Calculated properties

At the r²SCAN level, orthorhombic Ag2Zn5Al (space group Pbam, No. 55) (+1% biaxial strain in the (010) plane) shows a lattice constant a of 5.712 Å, a lattice constant b of 10.78 Å, a lattice constant c of 3.971 Å, a density of 7.735 g/cm³, a mean distance to the nearest neighbour of 2.690 Å and a shortest distance from Zn to its first shell of neighbours of 2.687 Å.
At the r²SCAN+D3(BJ)-ATM+SOC level, tetragonal NbW4 (space group I4/m, No. 87) shows a density of states within about 0.2 eV of the Fermi level of 0.365 states/eV per atom.
At the vdW-DF-C09 level, trigonal PtCu3Al6 (space group P3m1, No. 156) (remark: doubtful: it includes the strain energy of another functional's geometry) shows a formation energy of -0.34 eV/atom.
At the PBEsol level, monoclinic Sn2Ge3O8 (space group C2/m, No. 12) shows a volume of 14.6 Å³/atom.
At the HSE06 level, Au5Zn4Ge (space group P4/mmm) (at 8 GPa) shows a calculated band gap of 0.00 eV.
At the PET-OMAD-S+D3(BJ) (machine-learned potential) level, orthorhombic strontium orthogermanate (space group Fddd, No. 70) shows a volume of 15.5 Å³/atom.
At the r²SCAN+D3(BJ) level, C22H24S2 (space group P-1) (at 1.5 GPa) (remark: doubtful) shows a hole mass (harmonic mean over directions) of 2.139 m_e.
According to r²SCAN, Mg2TiO4 (space group I4/mmm) has a formation energy of -2.79 eV/atom. When Mg2TiO4 (Fd-3m) is measured, the formation enthalpy is -2163.3 kJ/mol (298 K).
At the PBEsol level, orthorhombic Y3Ni4Sn4 (space group Immm, No. 71) shows a bulk modulus of 106 GPa.
According to vdW-DF-cx, orthorhombic SrLa3Mg4 (space group Cmmm, No. 65) has a density of states within about 0.4 eV of the Fermi level of 1.016 states/eV per atom.
According to HSE06, tetragonal Ca2MgPt4Ge3 (space group P-4m2, No. 115) has a calculated band gap of 0.00 eV.
According to PBEsol, monoclinic Cu2HgSnSTe3 (space group Cm, No. 8) (+2% uniaxial strain along [010]) has a density of states within about 0.2 eV of the Fermi level of 0.077 states/eV per atom, an energy relative to the unstrained cell of 1.836 meV/atom and a uniaxial stress, positive in tension of 1.136 GPa.
According to r²SCAN+D4, C4H8N2O2Te (space group P-1) has a mean electron effective mass of 3.01 m_e.
At the HSE06 level, tetragonal Rh3CuAl4 (space group P4/mmm, No. 123) shows a density of states within about 0.2 eV of the Fermi level of 0.171 states/eV per atom, a shear modulus (Hill average) of 106.6 GPa, a Young's modulus (Hill average) of 268.6 GPa, an elastic constant C11 of 331.2 GPa, an elastic constant C12 of 117.4 GPa and an elastic constant C13 of 127.4 GPa.
At the optB88-vdW level, orthorhombic Pd5AuCu8 (space group Amm2, No. 38) (at 2.5 GPa) shows a volume of 13.4 Å³/atom.
At the PET-MAD-S 1.6 (machine-learned potential) level, tetragonal Y2Pb (space group P4/nmm, No. 129) shows a volume of 29.8 Å³/atom.